First-principles data

When a (001)-oriented surface of K2UO4 (#139) (slab thickness = 19.8 Å) is calculated with PBEsol, the EA is 2.07 eV.
When Li2SiGe3As6 (#1) is calculated with PET-MAD-S 1.6 (machine-learned potential), the bulk modulus K is 49 GPa.
When a freestanding sheet of Ge2SeTe (#26) (1L) is calculated with GW (G0W0@r2SCAN), the computed Eg^dir is 1.589 eV.
We ran MACE-MPA-0 (machine-learned potential) on La4Hf3O12 (#148) and found that its atomic volume is 13.8 Å^3/atom.
We ran PBEsol on a P-for-S substitution (PS) in Ti3S (#63) (on 1 of 6 sublattice sites) and found that its average DOS within approximately ±0.4 eV of the Fermi level is 0.839 states/eV per atom.
We ran HSE06+D3(BJ) on HfZrTiSnS8 (P2/m) and found that its computed energy band gap is 0.77 eV.
We ran PBEsol on a La-for-Nb substitution (LaNb) in Nb3S4 (#176) (on 1 of 12 sublattice sites) and found that its average DOS within approximately ±0.4 eV of the Fermi level is 0.393 states/eV per atom.
We ran SCAN on a (11-20)-oriented surface of CuCrS2 (#160) (slab thickness = 5.2 Å) and found that its largest on-site spin moment is 3.224 Bohr magnetons.
When a Rb-for-Ba substitution (RbBa) (14-fold site) in Ba5SnGe2 (#69) (on 1 of 20 sublattice sites) is calculated with r2SCAN+D3(BJ)-ATM, the average DOS within approximately ±0.4 eV of the Fermi level is 0.518 states/eV per atom.
When Cu2ZnAl2 (#13) is calculated with SOGGA, the average DOS within approximately ±0.4 eV of the Fermi level is 0.234 states/eV per atom.
We ran PET-OMat-S (machine-learned potential) on the (110) surface of Pd2InAl (P4/mmm) (8.6 Å film) and found that its surface energy σ is 0.91 J m-2.
When a (11-20)-oriented surface of AuAg3In (#160) (slab thickness = 10.4 Å) is calculated with vdW-DF2, the vacuum work function is 4.55 eV.